DFT results

| crystal | symmetry | case | functional | remark | result |
|---|---|---|---|---|---|
| V₂CSn MAX phase | - | (112̄0) slab, thickness t = 4.6 Å | r2SCAN meta-GGA | - | work function 4.00 eV |
| Ga₂GeO₅ | C2/c, #15 | - | r²SCANh | - | calculated band gap 4.20 eV |
| La₂Sc₂BiSb | I4mm, #107 | - | DFT-LDA | - | density of states within about 0.4 eV of the Fermi level 1.459 states/eV per atom |
| Ba₂Pt₆AlP | R3̄m, #166 | - | DFT (PBEsol) | - | formation energy -0.79 eV/atom |
| Sr₃Mg₂ | P4/mmm, #123 | - | DFT (PBEsol) | - | bulk modulus 18 GPa |
| scheelite-type SrMoO₄ | - | Pd_{Mo} center, 1/4 substitution | AM05 | doubtful | calculated widest gap near the Fermi level 1.870 eV |
| alpha-TiCl₃ | - | nanosheet, 1 monolayer | DFT-LDA | - | net magnetic moment 0.25 μB/atom |
| Cd2Zn3Se5 | I-4m2 | (100) surface, 6.1 Å film | DFT-LDA | doubtful: it includes the strain energy of another functional's geometry | surface energy 0.50 J/m2 |
| YCu2Si2 | Fmmm | - | MACE-MPA-0 (machine-learned potential) | - | elastic constant C44 81.36 GPa; Poisson's ratio (Hill average) 0.257; longitudinal speed of sound in a polycrystal 6.032 km/s; transverse speed of sound in a polycrystal 3.451 km/s; elastic Debye temperature 453.3 K |
| In2Sb2TeS5 | Cm | - | HSE06+D3(BJ) | - | formation energy -0.46 eV/atom |
| Pd₆ZnBi | P4/mmm, #123 | - | r2SCAN meta-GGA | - | density of states within about 0.4 eV of the Fermi level 0.647 states/eV per atom |
| La₈Bi₃Te₄Se | R3̄m, #166 | Mo_{Bi} center, 1/6 substitution | PET-OMat-S (machine-learned potential) | - | substitution energy 3.91 eV |
| ordered SnS₀.₂Se₀.₈ | C2/m, #12 | - | MS-PBEl | doubtful: it includes the strain energy of another functional's geometry | formation energy -0.33 eV/atom |
| Zr₃VC₂ | P6₃/mmc, #194 | v_{C} (q = 0) center, 36-atom supercell, referenced to the pure elements | MACE-MPA-0 (machine-learned potential) | not the ground state; doubtful: the cells may differ in a second way, such as a distortion that only some of them made, so their differences needn't come from the stated change | formation energy 0.54 eV |
| ScFe2SiC | Cmcm | - | DFT (PBEsol) | - | formation energy -0.60 eV/atom |
| ScCoGe | - | (101̄0) slab, ~11 Å thick, indexed on the ordered crystal's axes, outermost Sc replaced by Y | r2SCAN meta-GGA | - | work function 3.16 eV |
| FeZn₂ | Cmcm, #63 | - | DFT (PBEsol) | without LO-TO splitting | highest zone-center phonon frequency 273 cm-1 |
| Pt₂CuZn | R3̄m, #166 | (112̄0) slab, thickness t = 8.3 Å | LDA (VWN) | doubtful: it includes the strain energy of another functional's geometry | surface energy 2.12 J/m2 |
| Zr₃VS₈ | R3̄m, #166 | nanosheet, 1 monolayer | r²SCAN+D3(BJ) | - | density of states within about 0.2 eV of the Fermi level 0.280 states/eV per atom; spin polarisation near the Fermi level 99.23 %; largest spin moment on one atom 1.157 μB |
| ScAuGa | P-6m2 | Si substituting for Ga, 1 in 12 | HSE06 hybrid DFT | doubtful | density of states within about 0.4 eV of the Fermi level 0.359 states/eV per atom |
| Sc4Ag2ZnAl | R-3m | neutral Ag-on-Zn antisite, 32-atom cell, from the pure elements | HSE06 hybrid DFT | doubtful: it includes the strain energy of another functional's geometry | formation energy 0.17 eV |
| MgSO₄ | I4₁/amd, #141 | (110) slab, thickness t = 11.6 Å | DFT-LDA | - | electron affinity 3.08 eV |
| LaZnPS | R3̄m, #166 | (112̄0) slab, thickness t = 6.5 Å | MACE-MPA-0 (machine-learned potential) | - | surface energy 0.59 J/m2 |
| RhPtGe₂ | Pmn2₁, #31 | - | DFT (PBEsol) | - | lowest optical phonon at the zone centre (negative if imaginary) 71.73 cm⁻¹ |
| Pt₃Pd₃GeSi₂ | P3, #143 | - | r2SCAN meta-GGA | - | lattice constant a 6.487 Å; lattice constant c 3.625 Å |
| Ti₆Al₇ | R3̄m, #166 | Al_{Ti} (q = 0) center (16-fold site), 52-atom supercell | HSE06 hybrid DFT | - | density of states within about 0.4 eV of the Fermi level 0.386 states/eV per atom |
| TiRhCu2 | P4/mmm | neutral Rh-on-Ti antisite, 32-atom cell, from the pure elements | WC | doubtful: it includes the strain energy of another functional's geometry | formation energy 1.11 eV |
| HfSnTe₄ | Cmc2₁, #36 | - | LMBJ | - | calculated widest gap near the Fermi level 0.469 eV; calculated gap between filled and empty levels 0.469 eV |
| Sn₄PtS₂Se₈ | P3m1, #156 | V_{Se} (q = 0) center (site 7 of 8), 45-atom supercell, referenced to the pure elements | MACE-MPA-0 (machine-learned potential) | doubtful: it includes the strain energy of another functional's geometry | formation energy 0.95 eV |
| RhAsP | P2₁/c, #14 | - | LAK | - | mean electron effective mass 1.88 m_e |
| Au₇Ag₃ | P1̄, #2 | V_{Au} (q = 0) center (site 2 of 4), 30-atom supercell | r2SCAN meta-GGA | doubtful | density of states within about 0.4 eV of the Fermi level 0.248 states/eV per atom |
| Nb₂C | P3̄m1, #164 | Pb_{Nb} center, 1/18 substitution | vdW-DF3-opt1 | - | density of states within about 0.4 eV of the Fermi level 0.464 states/eV per atom |